First-principles data

| Compound | Space group | System | Functional | Remark | Formation energy [eV] |
|---|---|---|---|---|---|
| AgCuGa2O4 | P-6m2, No. 187 | neutral gallium-site vacancy (VGa), 32-atom supercell, referenced to the pure elements | r²SCAN | doubtful: it includes the strain energy of another functional's geometry | 7.86 |
| La2C2IBr | - | neutral bromine-on-iodine antisite defect (BrI) in a sheet, 24-atom supercell, referenced to the pure elements | DFT-LDA | doubtful: it includes the strain energy of another functional's geometry | -0.52 |
| ordered MgS0.5Se0.5 | R3m, No. 160 | neutral sulfur-site vacancy (VS) (site 2 of 2), 32-atom supercell, referenced to the pure elements | GGA-PBE | - | 4.37 |
| ZrTiO4 | I-4m2 | neutral Zr-on-Ti antisite, under -1% of biaxial strain in the (001) plane, 30-atom cell, from the pure elements | GGA-PBEsol | - | -0.95 |